NiPd2PtSi4 in Pm, monoclinic by r²SCAN+rVV10 (remark: doubtful: it includes the strain energy of another functional's geometry) => formation energy -0.5 eV per atom
zinc-blende InSb in F-43m by HSE (remark: doubtful: the gap is so narrow that the bands may be crossed or inverted) => calculated band gap 0.1 eV; vs experiment: band gap 0.17 eV (ZnS type, 298 K)
MgZnGe2O6 in R3 by PW91 (remark: doubtful) => hole mass (harmonic mean over directions) 2.315 m_e
TiZrBa2O6 in Pmm2, orthorhombic, ε_biax = +0.5% in the (010) plane by MACE-MPA-0 (machine-learned potential) => volume 15 Å³ per atom